Simulation summary

HSE06 gives monoclinic Ba2Ag2ZrSe4S (space group Cm, No. 8) an average of the 7 shortest interatomic distances from the Ba site of 3.289 Å. HSE06+D3(BJ) gives trigonal Nb2GeSTe (space group P3m1, No. 156) (remark: doubtful: it includes the strain energy of another functional's geometry) a formation energy of -0.53 eV/atom. PET-OMat-S (machine-learned potential) gives tetragonal TiFe3Al2 (space group P4/mmm, No. 123) a bulk modulus of 160 GPa. HSE06+D3(BJ) predicts that trigonal CuGaAs2Se6 (space group P-31c, No. 163) (on the lattice of CuGaP2Se6) has a calculated band gap of 0.79 eV. r2SCAN gives triclinic Zn3PbCd6S2Te8 (space group P1, No. 1) a mean atomic volume of 31.8 Å³/atom. MACE-MPA-0 (machine-learned potential) predicts that cubic Fe3As (space group Pm-3n, No. 223) has a VRH shear modulus G of 56.27 GPa, an E_VRH of 153.8 GPa, a relative total energy (Pm-3m phase taken as zero) of -24.36 meV/atom, a polycrystalline Poisson's ratio ν (Hill average) of 0.367, a speed of sound (longitudinal, polycrystalline) of 5.684 km s⁻¹ and an aggregate shear-wave velocity V_S of 2.606 km s⁻¹. r2SCAN predicts that Li3NiO2 (space group P42/mnm) has a largest local spin magnetic moment μ_spin of 0.870 μ_B. PBEsol predicts that cubic LiZrPtGa (space group F-43m, No. 216) has an absorption index k at 193 nm of 2.762, a mean long-wavelength refractive index of 4.196 and a birefringence (n_e − n_o) of 0.000.